DFT results

When the reactant complex of the gas-phase ligand exchange Ni(acac)2 + AlCl3 → Ni(acac)Cl + Al(acac)Cl2 (triplet; acac: acetylacetonate) is calculated with ωB97X-D3(BJ), the Al–O distance (bond formed in the reaction) is 1.80 Å and the Al–O Mayer BO (bond made in the reaction) is 0.71. When the third intermediate in the aqueous cleavage of the Al-O bond of Al(OH)2(H2O)-OSi(OH)3 (a cluster model of a silicate of Al) by HF2⁻ (3 further explicit waters, etchant at 1 mol/L, a path on which the metal first binds the new group; at this point: with the bond whole and a new group other than water on the metal) is calculated with B3LYP-D4/C-PCM, the interatomic distance r(Al-O) for the bond to the departing group is 2.113 Å. We ran ωB97X-D3(BJ) on the protonolysis reaction Al(CH3)3(g) + CH3OH(g) → Al(CH3O)(CH3)2(g) + CH4(g) and found that its distance between the newly bonded Al and O atoms in the first product is 1.70 Å, its first-product Mayer bond order for the newly created Al–O bond is 1.14, its Hirshfeld atomic charge of aluminum in product 1 is 0.62 e, its H-C distance (new bond, second product) is 1.10 Å and its H-C Mayer BO (bond formed, product 2) is 1.00. When an intermediate of the gas-phase ligand exchange Ir(acac)(CO)2 + Al(CH3)2Cl → IrCl(CO)2 + Al(acac)(CH3)2 (singlet, with both the old and the new bonds; acac: acetylacetonate) is calculated with ωB97X-D3(BJ), the Al–O distance (bond formed in the reaction) is 1.83 Å and the Al–O Mayer BO (bond made in the reaction) is 0.74. We ran B3LYP-D4/C-PCM on the first transition state in the aqueous cleavage of the Al-O bond of [Al(OH)3-OSi(OH)3]⁻ (a cluster model of a silicate of Al) by F⁻ (3 further explicit waters, etchant at 1 mol/L, a path on which the metal first binds the new group; at this point: Al-F forms) (remark: continuum solvation is poor at so high a charge) and found that its interatomic distance r(Al-O) for the bond to the departing group is 1.776 Å, its modulus of the imaginary frequency ωi is 132 1/cm, its forming Al–F bond distance is 2.386 Å and its angle between the forming bond and the leaving-group bond is 85 deg. We ran ωB97X-D3(BJ) on the gas-phase reaction Al(CH3CH(CH3)O)(CH3)2 + Si(OH)(OSiH3)3 → Al(OSi(OSiH3)3)(CH3)2 + CH3CH(CH3)OH (second reactant: a molecular model of a lone silanol; surface modeled: silica) and found that its Al–O bond distance (reacting bond, first reactant) is 1.70 Å, its Mayer bond order (MBO) of the reactive Al–O bond in the first reactant is 1.14, its Hirshfeld partial charge on the Al atom of the first reactant is 0.61 e, its length of the hydrogen–oxygen bond that reacts in the second reactant is 0.96 Å and its Mayer bond order (MBO) of the reactive H–O bond in the second reactant is 0.93. When the first transition state in the aqueous cleavage of the Al-O bond of Al(OH)2(H2O)-OAl(OH)2(H2O) (a cluster model of Al2O3) by Cl⁻ (3 further explicit waters, etchant at 1 mol/L, a path on which the metal first binds the new group; at this point: Al-Cl forms) is calculated with B3LYP-D4/C-PCM, the interatomic distance r(Al-O) for the bond to the departing group is 1.852 Å, the modulus of the imaginary frequency ωi is 60 1/cm, the forming Al–Cl bond distance is 2.803 Å and the angle between the forming bond and the leaving-group bond is 178 deg. When the transition state in the aqueous cleavage of the Al-O bond of Al(OH)2(H2O)-OSi(OH)3 (a cluster model of a silicate of Al) by water (3 further explicit waters, in pure water, hydrolysis; at this point: Al-O breaks) is calculated with B3LYP-D4/C-PCM, the interatomic distance r(Al-O) for the bond to the departing group is 2.741 Å and the modulus of the imaginary frequency ωi is 64 1/cm.